MnCo2Ge (space group Fm-3m), Pd substituting for Ge, 1 in 8 / r²SCAN-L / average DOS within approximately ±0.4 eV of the Fermi level 0.511 states/eV per atom / spin polarization P close to the Fermi level 39.89 % / total magnetic moment per cell 37.84 μ_B / highest spin moment of any atom 3.111 μ_B